DFT results

NbAs2(100) surface (No. 12), 16.4-Å-thick slab | DFT (PBE) | average nearest-neighbor distance 2.634 Å | separation of the film's two opposite outermost atomic planes 14.80 Å | shortest interatomic distance 2.505 Å